Simulation summary

| Compound | Space group | System | Method | Near-Fermi-level density of states (DOS, window half-width ≈ 0.4 eV) [states/eV per atom] |
|---|---|---|---|---|
| Ge3Bi2Te6 | Cm, no. 8 | iodine substituting for tellurium (ITe) (site 4 of 6), 1 in every 18 substituted | SG4 | 0.317 |
| Ba2Ga3Si | P-6m2, no. 187 | - | rMGGAC | 0.481 |